We ran DFT-PBEsol on an arsenic substitutional on germanium (9-fold site) in orthorhombic Y5Ge3 (space group Fmmm) (substitution level 1/12) and found that its density of states within about 0.4 eV of the Fermi energy is 1.044 states/eV per atom.
When a nanosheet of monoclinic MnSnSe4 (space group P2/m) (1L) is calculated with hybrid DFT (HSE06) (remark: doubtful), the conduction band minimum below the vacuum level is 5.4 eV.